At the DFT (r2SCAN) level, silver at the magnesium position (AgMg) in MgO (minimum-energy configuration at every charge state) (remark: not checked against measurements) shows a V_rel (q = -1, EF = VBM) of 11.9 Å^3, a relaxation volume in charge state -1 with the Fermi level at the conduction band minimum of 2.1 Å^3, a strain derivative of the defect formation energy, dE_f/dε, for biaxial tension in the (001) plane, q = -1, EF at the VBM of -172 meV/% and a slope of defect formation energy vs. tensile strain, uniaxial stress along [110], charge -1, Fermi level at the valence band edge of -82 meV/%.

According to r²SCAN-D4//PBE0-D3(BJ), the gas-phase reaction CuBr → Cu + Br has a BDE at 298 K of 327.4 kJ/mol.

At the r²SCAN + Boltzmann transport level, CuPt₇ (Fm3̄m) (remark: this method missed its lab check) shows a phonon contribution to the electrical resistivity at 295 K of 9.79 uOhm cm, a phonon contribution to the electrical resistivity at 373 K of 12.4 uOhm cm and a phonon contribution to the electrical resistivity at 673 K of 21.4 uOhm cm.

According to transition-state theory with Eckart tunneling on ωB97M-V//ωB97X-D3(BJ), the gas-phase oxygen transfer RhCp + N2O → RhOCp + N2 (remark: this method missed its lab check on rates; needs a change of spin, so may be far slower; overstated, as the saddle lies below the reactants) has a base-10 logarithm of the probability of reaction per collision on the triplet surface at 100 °C in the high-pressure limit of -0.3, a base-10 logarithm of the probability of reaction per collision on the triplet surface at 200 °C in the high-pressure limit of -0.8, a base-10 logarithm of the probability of reaction per collision on the triplet surface at 300 °C in the high-pressure limit of -1.2 and a base-10 logarithm of the probability of reaction per collision on the triplet surface at 400 °C in the high-pressure limit of -1.5.

At the PBEsol at r²SCAN's lattice level, C on O's site next to Sr on Hf's site in monoclinic HfO2 (P21/c) (charge +2, at a 3-fold site of O, C1 symmetry, local vibrational mode: the 2nd highest of 3, mainly a stretch of O-C) (remark: its lab check passed, but had no case like this) shows a ν_harm of 1086 cm⁻¹.

According to r²SCAN on r²SCAN+rVV10 geometries, a Ru atom (in C14H17Ru; bonded to 6 C, and to 3 Ir of the surface) of reacted Ru(EtCp)2 (split into C14H17Ru (on Ir) and H (on Ir)) on bare Ir(111) surface (surface coverage 0.98 nm⁻²) (remark: other products may be lower) has a Bader atomic charge q(Ru) in the electronic ground state of 0.57 e, a Ru Bader charge (core-hole state, incl. hole charge) of 0.23 e and a ΔN_Bader of the adsorbate (core-hole state minus ground state, overestimates charge transfer) of 1.10.

According to B2GP-PLYP-D3(BJ)//ωB97X-D3(BJ), gaseous SiH3(OEt) (name: ethoxysilane) (remark: not checked against measurements) has a vertical ionization potential of 10.62 eV and an IP_ad of 9.95 eV.

At the PBEsol + defect scattering theory level, off-center substitutional H at the Al site in AlRh (Pm3̄m) (remark: not checked against measurements; may not be converged with the cell's size) shows a specific residual resistivity (dilute limit) of 3.57 μΩ cm per at.%.

According to RPBE on rescaled rev-vdW-DF2 geometries, nitrogen in-diffusion at Ru(0001) (1.7 N atoms/nm², from the lowest-energy site within 2.15 Å below the surface to the lowest-energy site at a depth of 2.15–4.3 Å) has an overall energy barrier without zero-point correction of 2.34 eV.

According to HSE06+D3(BJ), a vacant S site near the amorphous SiO₂/monolayer MoS₂ interface (depth 1.5 Å in the MoS₂ monolayer from interface 2, 3 Mo neighbours) (remark: one site in one model; one charge is only metastable; a nearby site is lower; the defect moves or rebonds away from this site; not converged with the cell's size; a broken-symmetry spin state; this method missed its lab check) has a vertical level above valence band of monolayer MoS2 (charge -1 to -2) of 2.31 eV, an E_relax after vertical transition (-1 → -2) of 0.04 eV, a vertical level above valence band of monolayer MoS2 (charge -2 to -1) of 1.98 eV, an E_relax after vertical transition (-2 → -1) of 0.30 eV and an offset ΔQ of the potential energy minima in the configuration coordinate diagram, -1/-2 of 48.1 amu^½ Å.

At the HSE06 on r²SCAN geometries level, an In atom (bonded to 6 O at 2.05 to 2.41 Å) in amorphous 2:2:1 indium-gallium-zinc oxide (no defects, quench #8) (remark: such values missed their lab check, which had only other elements; a learned potential made the glass) shows a ¹¹⁵In nuclear quadrupole coupling constant (C_Q) of -267 MHz.

According to r²SCAN+rVV10, rock salt AlN with Ga on 83.3% of the cation sites (stress-free, one quasi-random Ga40Al8N48 cell) has a lattice parameter a of 4.183 angstrom.